| Formula | Symmetry | Case | Functional | Result |
|---|---|---|---|---|
| FeMo$_3$Ta$_4$ | No. 47 | - | r2SCAN | max. atomic moment 1.63 μ_B; magnetization 0.00 T; Fermi-level spin polarization magnitude 0.00 %; lowest energy among non-FM spin configurations, referenced to FM -21 meV per magnetic atom |
| Sc$_2$S | No. 194 | - | r2SCAN | E$_{form}$ -1.3 eV per atom |
| Ga$_6$Sr$_5$O$_{14}$ | No. 14 | - | r2SCAN | ε$_{elec}$ from r2SCAN 3.26 |
| Sc$_3$GeSe$_2$(1 0 3) surface | No. 71 | - | r2SCAN | workfunction 3.4 eV |
| IrMgO$_4$(0 1 0) surface | No. 13 | - | r2SCAN | H$_2$ adsorption energy ΔE$_{ads}$ in the molecular state from r2SCAN -0.14 eV |
| strontium orthostannate (Sr$_2$SnO$_4$) | No. 55 | - | r2SCAN+rVV10 | net magnetic moment μ 0.0 μB/atom |
| CrTa$_2$B$_2$ | No. 127 | - | PBEsol | volume 11 A^3/atom |
| Co4Pt12Si16H | Pm | no spin | r2SCAN | volume 14 A^3/atom |